Calculated properties

## amorphous phase of In-Ga-Zn-O with 1:4:1 cation stoichiometry, O atom (bonded to 3 Ga and 1 Zn; to 1 In and 2 Ga without the defect; 3.34 Å from the defect) at an O vacancy holding one H (charge -1; as H on metal; the missing O was bonded to 3 Ga; nearest metals Ga at 1.8 Å, Ga at 2.0 Å, Ga at 2.3 Å, In at 2.8 Å and Ga at 2.9 Å)
LAK on r2SCAN geometries results
remark: such values missed their lab check; a learned potential made the glass; metals trap two of the electrons, and in HSE06 such forms are almost never as stable as charge +1; includes a lasting rearrangement of the glass
¹⁷O C_Q: -3.36 MHz

## interstitial H in amorphous In-Ga-Zn oxide (In:Ga:Zn = 2:3:1), 174-atom sample no. 3
DD-PBE0 results
remark: a learned potential made the glass; the activation energy is too high, to judge by measurements
long-range E$_{m}$ from the lowest-energy site in the +1 charge state: 1.31 eV

## gaseous GaMe2Et, name: ethyldimethylgallium
ωB97M-V//ωB97X-D3(BJ) results
remark: the ion is at best metastable
contribution of gallium 4p atomic orbitals to the molecular orbital holding the excess electron in the relaxed anion: 59 %
contribution of gallium 4s atomic orbitals to the molecular orbital holding the excess electron in the relaxed anion: 13 %
contribution of carbon 2p atomic orbitals to the molecular orbital holding the excess electron in the relaxed anion: 7 %
contribution of hydrogen 1s atomic orbitals to the molecular orbital holding the excess electron in the relaxed anion: 7 %
proportion of the added electron's orbital lying outside the occupied shells of the free atoms at the optimized anion geometry: 10 %
root-mean-square (RMS) radius of the orbital occupied by the extra electron in the geometry-optimized anion: 2.4 Å

## near-interface O vacancy with N incorporated in an amorphous Al$_{2}$O$_{3}$/bixbyite In$_{2}$O$_{3}$(001) stack, d$_{int}$ = 1.9 Å (in a-Al$_{2}$O$_{3}$, from interface #1)
HSE06 results
remark: one site in one model; this method missed its lab check
isotropic N-14 hyperfine coupling constant of the atom with the largest spin density, charge state +2: 31.7 MHz